## PbGeSe3 (P3m1), -1.5% biaxial strain in the (0001) plane
rVV10 results
average DOS within approximately ±0.2 eV of the Fermi level: 0.404 states/eV per atom
elastic strain energy: 2.245 meV per atom
half-trace of the in-plane stress tensor (compression negative): -0.874 GPa

## Cs2In2Cr2O7 (P-31m)
PBE+U results
lattice parameter a: 5.556 Å
c-axis lattice parameter: 7.402 Å

## BaSrZr2O6 (P4/mmm), -3% biaxial strain in the (001) plane
rigid-ion Morse (force field) results
cell volume per atom: 14 Å³/atom

## InAlO3 (Cm), +1.6% biaxial strain in the (010) plane
PBEsol results
calculated band gap: 1.8 eV

## D022-TiGa3, -0.8% biaxial strain in the (100) plane
PBE results
average DOS within approximately ±0.2 eV of the Fermi level: 0.358 states/eV per atom
mean magnitude of the group velocity on the Fermi surface: 5.488 10⁵ m/s
elastic strain energy: 1.288 meV per atom
half-trace of the in-plane stress tensor (compression negative): -1.505 GPa

## Sc3AlN4 (P4/mmm)
BLYP results
remark: without LO-TO splitting
maximum zone-center phonon frequency (no LO-TO splitting): 733 cm⁻¹

## InGaPSb (Pmm2)
SCAN results
remark: doubtful: it includes the strain energy of another functional's geometry
E_f: -0.2 eV per atom

## CoNiCu (I4mm), +2% biaxial strain in the (100) plane
PET-OMat-S (machine-learned potential) results
elastic strain energy: 8.884 meV per atom
half-trace of the in-plane stress tensor (compression negative): 6.255 GPa